Computed values

compound, symmetry, functional, remark, ΔE_f [eV per atom], expt.
MnFe4Co2, Fmm2, LDA, doubtful: it includes the strain energy of another functional's geometry, 0.11, -
Al3NiPt2Ti3, P-62m, r2SCAN, -, -0.86, -
titanium monoantimonide (TiSb), P213, HSE06, -, -0.57, TiSb (P63/mmc): formation enthalpy -140.6 kJ/mol (combustion calorimetry)
BiGa4In, P6/mmm, r2SCAN, doubtful: it includes the strain energy of another functional's geometry, 0.19, -
MgZr3, R-3m, optPBE-vdW, doubtful: it includes the strain energy of another functional's geometry, 0.05, -
ZrAlNb2C3, Cm, r2SCAN, -, -0.45, -
InGa5N3PAs2, Cm, HSE06, doubtful: it includes the strain energy of another functional's geometry, -0.05, -
ZnRuSrP, P4/nmm, r²SCAN+D3(BJ)-ATM, -, -0.67, -
NbRbI6, R-3, r2SCAN, -, -1.02, -
Ge2HfTiO6, R3m, TM, doubtful: it includes the strain energy of another functional's geometry, -2.43, -
K2H2SSe, P-1, r2SCAN, -, -0.87, -
Ni6Sc2Ge, C2/m, r2SCAN, -, -0.45, -
Cs4Ca4AsPSb2, I4mm, HSE06, -, -0.91, -
AuIrHf4Si4, P4/m, LDA, doubtful: it includes the strain energy of another functional's geometry, -0.86, -
MgBaAsH, P3m1, LDA, doubtful: it includes the strain energy of another functional's geometry, -0.91, -
ScInMnMoO6, R3, PBEsol, -, -2.07, -